Computed values

triclinic Cu2 Ni1 S4 Sn1 (P1, triclinic) by DFT-r2SCAN => N(E_F) 0.10 per eV per atom
rhombohedral La5 S8 Y3 (R-3m, rhombohedral) by DFT-r2SCAN => N(E_F) 0.50 per eV per atom
monoclinic In5 Mo1 Zr6 (P2/m, monoclinic) by DFT-r2SCAN => N(E_F) 0.70 per eV per atom
monoclinic Eu1 Ge2 O7 V1 (C2, monoclinic) by r²SCAN+U => N(E_F) 0.29 per eV per atom